Computed values

SiH$_3$CH$_3$/Si-terminated CoSi$_2$(111) with an Co precoverage of 5.4 nm⁻², 1.12 nm² cell / RPBE//rev-vdW-DF2 (remark: the same calculation in rev-vdW-DF2 missed its lab check on clean surfaces; an adsorbed state may be short-lived; it may split as it lands) / adsorption energy (negative values indicate binding): -0.98 eV
C$_2$H$_6$ on an a-Al$_2$O$_3$ slab with a surface density of 7.2 F per nm², coverage 0.90 per nm², intact / rev-vdW-DF2//r²SCAN+rVV10 (remark: not checked against measurements; one small patch, and a learned potential made the glass; the surface is metastable, as it has a lower form) / E$_{ads}$ (negative for stable adsorption): -0.30 eV
Sc(acac)3 adsorbed on Al/Sc-terminated Al3Sc(111) precovered with 3.4 C2H5 per nm², 2.03 nm² cell, acac: acetylacetonate / optB88-vdW//rev-vdW-DF2 (remark: the same calculation in rev-vdW-DF2 missed its lab check on clean surfaces; the layer rearranges into a higher form than its reference, and a lower one may exist) / adsorption energy (negative values indicate binding): -1.90 eV / adsorption energy difference from the bare surface (positive if weaker): 1.24 eV
N$_2$H$_4$ adsorbate on a hydroxylated In$_2$O$_3$(111) surface (bixbyite structure) with a bridging OH coverage of 3.4 per nm², coverage 0.56 per nm², intact / rev-vdW-DF2//r²SCAN+rVV10 (remark: not checked against measurements) / E$_{ads}$ (negative for stable adsorption): -1.27 eV
CH$_3$ adsorbed on Mo(321) with a precoverage of 1.2 C$_6$H$_6$ nm⁻², 1.67 nm² cell / r²SCAN+rVV10//rev-vdW-DF2 (remark: the same calculation in rev-vdW-DF2 missed its lab check on clean surfaces) / adsorption energy (negative values indicate binding): -2.77 eV
H2O adsorbed on Ir(211) precovered with 1.8 CH2CHCH2 per nm², 1.09 nm² cell / RPBE//rev-vdW-DF2 (remark: the same calculation in rev-vdW-DF2 missed its lab check on clean surfaces) / adsorption energy (negative values indicate binding): -0.05 eV / adsorption energy difference from the bare surface (positive if weaker): 0.24 eV
RuCl4* on O-precovered Ru(0001), 9.8 O nm⁻², 1.02 nm² surface supercell / rev-vdW-DF2 (remark: this method missed its lab check on clean surfaces) / adsorption energy (negative values indicate binding): -2.60 eV
Si$_2$H$_6$ on an a-HfO$_2$ slab with a surface density of 6.7 F per nm², coverage 0.84 per nm², intact / RPBE-D3//r²SCAN+rVV10 (remark: not checked against measurements; one small patch, and a learned potential made the glass; the surface is metastable, as it has a lower form) / E$_{ads}$ (negative for stable adsorption): -0.50 eV
acetic acid adsorbed on GaN(10-10), with one NH2 on each top Ga and one H on each top N, coverage 1.01 per nm², intact / RPBE-D3//r²SCAN+rVV10 (remark: not checked against measurements; at best metastable, as a reacted form is lower in r2SCAN+rVV10) / E$_{ads}$ (negative for stable adsorption): -0.72 eV
RhF$_6$* on B-precovered Rh(111), 23.8 B nm⁻², 1.01 nm² cell / optB88-vdW//rev-vdW-DF2 (remark: the same calculation in rev-vdW-DF2 missed its lab check on clean surfaces; the surface itself rearranges; the layer rearranges into a lower form than its reference; an adsorbed state may be short-lived; the layer has a lower arrangement that the search missed) / adsorption energy (negative values indicate binding): -7.50 eV
WCl5 adsorbed on bare β-Si3N4(0001), coverage 0.67 per nm², intact / r²SCAN+rVV10 (remark: not checked against measurements; partly dissociated, with a bond stretched by over 18%; the surface is metastable, as it has a lower form) / E$_{ads}$ (negative for stable adsorption): -5.13 eV
SiHMe3 adsorbed on hydroxylated wurtzite ZnO(10-10), with 3.0 terminal OH, 3.0 bridging OH and 3.0 H2O per nm², coverage 0.75 per nm², intact / RPBE-D3//r²SCAN+rVV10 (remark: not checked against measurements) / E$_{ads}$ (negative for stable adsorption): -0.53 eV
W(CO)$_6$ adsorbed on Si(110)-(1×1)-H with monolayer H termination of the top Si atoms, coverage 0.80 per nm², intact / RPBE-D3//r²SCAN+rVV10 (remark: not checked against measurements) / E$_{ads}$ (negative for stable adsorption): -0.34 eV
CH3CHCH2 adsorbed on Pt(111) / rev-vdW-DF2 (remark: this method missed its lab check) / adsorption energy (negative values indicate binding): -1.50 eV / reaction energy of formation from gaseous CH$_4$ and gaseous H$_2$: 1.34 eV
SiHCl3 adsorbed on Ni-terminated δ-Ni2Si(100) (axes b < a < c) precovered with 22.9 Ni per nm², 1.05 nm² cell / r²SCAN+rVV10//rev-vdW-DF2 (remark: the same calculation in rev-vdW-DF2 missed its lab check on clean surfaces; may include the slab's own magnetism; an adsorbed state may be short-lived; it may split as it lands) / adsorption energy (negative values indicate binding): -1.13 eV
MoCl$_5$ on a hydroxylated hexagonal La$_2$O$_3$(0001) slab with 10.0 surface OH per nm², coverage 0.83 per nm², intact / RPBE-D3//r²SCAN+rVV10 (remark: not checked against measurements; one of several forms of this termination; the surface is metastable, as it has a lower form; a bond of the surface opens) / E$_{ads}$ (negative for stable adsorption): -4.02 eV
MoO$_2$Br$_2$/Si-terminated Mo$_3$Si(110) with an I precoverage of 5.9 nm⁻², 1.35 nm² cell / RPBE//rev-vdW-DF2 (remark: the same calculation in rev-vdW-DF2 missed its lab check on clean surfaces; the layer rearranges into a higher form than its reference, and a lower one may exist) / adsorption energy (negative values indicate binding): 1.77 eV
chlorine atom adsorbed on Al/Rh-terminated RhAl (110) at an Al(CH$_3$) precoverage of 6.9 per nm², 1.01 nm² cell / rev-vdW-DF2 (remark: this method missed its lab check on clean surfaces; the layer rearranges into a higher form than its reference, and a lower one may exist) / adsorption energy (negative values indicate binding): -2.76 eV / adsorption energy difference from the bare surface (positive if weaker): 0.79 eV
SiH$_2$I$_2$ adsorbate on Co/Si-terminated CoSi(100) with a preadsorbed Me-amd density of 3.2 nm⁻², 1.56 nm² cell, Me-amd: N,N'-dimethylacetamidinate / rev-vdW-DF2 (remark: this method missed its lab check on clean surfaces; it may split as it lands; the layer has a lower arrangement that the search missed) / adsorption energy (negative values indicate binding): -0.58 eV
AlN(10$\bar{1}$0) with one OH on each top Al and one H on each top N, with adsorbed PH$_3$, coverage 1.08 per nm², intact / HSE06-D3//r²SCAN+rVV10 (remark: not checked against measurements; the surface is metastable, as it has a lower form) / E$_{ads}$ (negative for stable adsorption): -0.36 eV
Al(C$_2$H$_5$)$_3$ adsorbate on Al/Ni-terminated NiAl(110) with a preadsorbed Me-amd density of 3.0 nm⁻², 1.64 nm² cell, Me-amd: N,N'-dimethylacetamidinate / optB88-vdW//rev-vdW-DF2 (remark: the same calculation in rev-vdW-DF2 missed its lab check on clean surfaces) / adsorption energy (negative values indicate binding): -0.79 eV
CH$_3$/Al$_3$Ti(110) (Al termination, Al(CH$_3$) precoverage 5.7 nm⁻²), 1.4 nm² cell / rev-vdW-DF2 (remark: this method missed its lab check on clean surfaces; the layer rearranges into a lower form than its reference; the search may have missed a lower arrangement of the layer) / adsorption energy (negative values indicate binding): -2.06 eV / adsorption energy difference from the bare surface (positive if weaker): -0.12 eV
BF3 adsorbed on bare GaAs(110), coverage 0.74 per nm², intact / RPBE-D3//r²SCAN+rVV10 (remark: the same calculation in r2SCAN+rVV10 missed its lab check) / E$_{ads}$ (negative for stable adsorption): -0.31 eV
Ta(NtBu)(NEt2)3 adsorbed on bare In0.5Ga0.5As(110), coverage 0.51 per nm², intact / RPBE-D3//r²SCAN+rVV10 (remark: the same calculation in r2SCAN+rVV10 missed its lab check; the alloy is an ordered stand-in) / E$_{ads}$ (negative for stable adsorption): -1.07 eV
TaBr$_5$/TaSi$_2$(10$\bar{1}$2) (Si termination, CH$_3$ precoverage 6.5 nm⁻²), 1.53 nm² cell / rev-vdW-DF2 (remark: this method missed its lab check on clean surfaces; the surface itself rearranges) / adsorption energy (negative values indicate binding): -0.72 eV
HBr adsorbed on Si-terminated tetragonal WSi2(112) precovered with 6.4 Br per nm², 1.24 nm² cell / RPBE//rev-vdW-DF2 (remark: the same calculation in rev-vdW-DF2 missed its lab check on clean surfaces; the surface itself rearranges; the layer has a lower arrangement that the search missed) / adsorption energy (negative values indicate binding): 0.05 eV / adsorption energy difference from the bare surface (positive if weaker): 0.02 eV
adsorbed Mo(PF$_3$)$_6$ on tetragonal MoSi$_2$(112) (Si termination, 2.4 Cl/nm² preadsorbed), 1.65 nm² cell / RPBE//rev-vdW-DF2 (remark: the same calculation in rev-vdW-DF2 missed its lab check on clean surfaces) / adsorption energy (negative values indicate binding): 0.47 eV / adsorption energy difference from the bare surface (positive if weaker): 0.13 eV
ZrCp(NMe2)3 adsorbed on a free monolayer of WS2, coverage 0.72 per nm², intact / RPBE-D3//r²SCAN+rVV10 (remark: not checked against measurements) / E$_{ads}$ (negative for stable adsorption): -0.87 eV